DFT results

Formula & Space group & System & Theory & Remark & m$_e$* [m₀] \\
\hline
Ga6Al2TeSe7 & P3m1 & -0.5% biaxial strain in the (10-10) plane & r²SCAN+D3(BJ) & doubtful & 0.46 \\
Sn4S5Se3 & R3m & +1.6% biaxial strain in the (0001) plane, other dimensions held & DFT (LDA) & - & 0.35 \\
AgNa$_2$KO$_2$ & I4mm & - & DFT-r2SCAN & - & 0.71 \\
MgBaTe$_2$O$_7$ & Ama2 & uniaxial strain ε = -1.5% along [100] & DFT-PBE & - & 1.13 \\